compound	method	interface energy per unit area [J/m^2]
ZnO (0001) with a CrB overlayer	r²SCAN	1.73
Si (111) with an α-FeSi₂ overlayer	r²SCAN	1.39
Ge (001) with a Sc overlayer	r²SCAN	-3.70
AlSb (110) with a RhPb₂ overlayer	r²SCAN	0.32
3C-SiC (001) with a La₂Sb overlayer	r²SCAN	1.44
RhSi on O-terminated diamond(001)	r²SCAN	-0.77
InAlAs₂ (001) with a HfC overlayer	r²SCAN	1.02
GaSb (110) with an Ag overlayer	r²SCAN	0.64